| Crystal | Case | Functional | Remark | Result |
|---|---|---|---|---|
| interstitial O near the interface of amorphous Al2O3 on amorphous InGaZn4O7 | 1.4 Å into the amorphous Al2O3 from interface 2, bonded to 2 Al + 1 In at charge +1, bonded to 2 Al + 1 In at charge -2 | DFT (r2SCAN) | one site in one model; the glass itself may hold the carrier; the defect moves or rebonds away from this site; its depth differs with its charge; the same calculation in HSE06 missed its lab check | E(0/-2) − EV, with EV of amorphous InGaZn4O7 0.55 eV |
| an O vacancy with added H near the interface of amorphous HfO2 on amorphous InGaZn4O7 | 0.2 Å into the amorphous HfO2 from interface 1 | TASK | one site in one model; one charge is only metastable; the passivant doesn't stay bonded at the defect; includes a wider rearrangement of the stack; the same calculation in HSE06 missed its lab check | E(+3/+1) − EV, with EV of amorphous InGaZn4O7 2.64 eV |